Calculated properties

BiMn(BO3)2 (space group P-1)
functional: r2SCAN+U
average vibrational frequency of the bismuth atoms: 92 cm^-1
average vibrational frequency of the manganese atoms: 276 cm^-1
average vibrational frequency of the boron atoms: 880 cm^-1
average vibrational frequency of the oxygen atoms: 476 cm^-1

tetragonal YTe2 (space group P4/nmm)
functional: PBEsol with spin–orbit coupling
temperature coefficient of resistance (TCR) at 300 K: 0.34 % per K
volume resistivity at 77 K: 6.2 micro-ohm cm
8 nm wire resistivity at 300 K along the best of three axes: 47 micro-ohm cm
electronic mean free path λ at T = 300 K weighted by contribution to the current: 11 nm
Drude lifetime τD at T = 300 K: 7.5 fs
Wiedemann–Franz electronic thermal conductivity at 300 K: 25 W/m-K

monoclinic Ba2Sn3S8 (space group C2/m), at a temperature of 600 K
functional: r2SCAN+rVV10
lattice heat conductivity: 1.2 W/m-K
κ_lat without phonon-isotope scattering: 1.2 W/m-K
lattice thermal conductivity at a grain size of 100 nm: 0.98 W/m-K
thermal diffusivity of the lattice: 0.82 mm²/s
constant-volume heat capacity: 1.48 MJ/(m³ K)
heat-capacity-weighted mean anharmonic linewidth relative to frequency (%): 6.6

Be2SeS (space group P-4m2)
functional: DFT-r2SCAN
maximum phonon frequency: 647 cm^-1
first moment of the normalized phonon density of states: 363 cm^-1
Debye temperature ΘD based on the mean phonon frequency ⟨ω⟩: 697 K
largest phonon band gap: 137 cm^-1
zero-point vibrational energy (ZPVE): 67.5 meV/atom
specific isochoric heat capacity cv at T = 298 K: 0.587 J/g·K

triclinic Mg4ZrN4 (space group P-1), p-type carriers
functional: r2SCAN with spin–orbit coupling
absolute Seebeck coefficient S(T = 900 K) at doping level N = 1e+18 cm⁻³: 793 μV K⁻¹
absolute Seebeck coefficient S(T = 900 K) at doping level N = 1e+19 cm⁻³: 595 μV K⁻¹
absolute Seebeck coefficient S(T = 900 K) at doping level N = 1e+20 cm⁻³: 397 μV K⁻¹
absolute Seebeck coefficient S(T = 900 K) at doping level N = 1e+21 cm⁻³: 201 μV K⁻¹

BaSrBi2O6 (space group P21), at 300 K
functional: DFT-r2SCAN
lattice heat conductivity: 1.5 W/m-K
κ_lat without phonon-isotope scattering: 1.5 W/m-K
lattice thermal conductivity at a grain size of 100 nm: 1.3 W/m-K
thermal diffusivity of the lattice: 0.68 mm²/s
constant-volume heat capacity: 2.25 MJ/(m³ K)
heat-capacity-weighted mean anharmonic linewidth relative to frequency (%): 5.4

MgCdTe2 (space group P3m1), electrons
functional: r2SCAN with spin–orbit coupling
absolute Seebeck coefficient S(T = 900 K) at doping level N = 1e+18 cm⁻³: -642 μV K⁻¹
absolute Seebeck coefficient S(T = 900 K) at doping level N = 1e+19 cm⁻³: -445 μV K⁻¹
absolute Seebeck coefficient S(T = 900 K) at doping level N = 1e+20 cm⁻³: -250 μV K⁻¹
absolute Seebeck coefficient S(T = 900 K) at doping level N = 1e+21 cm⁻³: -86 μV K⁻¹

monoclinic BaSeO3 (space group P21/m)
functional: DFT-r2SCAN
root-mean-square displacement of barium atoms along a at 298 K: 0.092 Å
rms displacement of Ba along the b axis at 298 K: 0.102 Å
Ba c-axis RMS displacement at 298 K: 0.103 Å
root-mean-square displacement of selenium atoms along a at 298 K: 0.092 Å
rms displacement of Se along the b axis at 298 K: 0.101 Å
Se c-axis RMS displacement at 298 K: 0.094 Å